Computed values

crystal & symmetry & functional & result \\
\hline
C24H18Cl4Mn2N12 & P-1 & r²SCAN+rVV10 & largest spin moment within a sphere 4.18 μB \\
Li7CrN4 & P42/nmc & r2SCAN meta-GGA & largest spin moment within a sphere 0.76 μB \\
Ti3Ir2Ga & P4/mmm & r2SCAN meta-GGA & largest spin moment within a sphere 0.55 μB \\
SrAgF4 & I4/mcm & r2SCAN meta-GGA & largest spin moment within a sphere 0.58 μB; best other order less best altermagnet -3.5 meV per magnetic atom \\